Calculations on HfPbGe$_2$O$_8$ [Cmmm] with PBEsol yield a hole mass (harmonic mean over directions) of 1.569 m_e, a shear modulus (Hill average) of 94.86 GPa, a Young's modulus (Hill average) of 246.3 GPa, a Poisson's ratio (Hill average) of 0.298 and a longitudinal speed of sound in a polycrystal of 6.392 km/s.
Calculations on Sn3Ge4S3Se4 [R3m] with BEEF-vdW (remark: doubtful: it relaxed to a cell whose proportions differ from the given one's by over 8%) yield a formation energy of -0.3 eV per atom.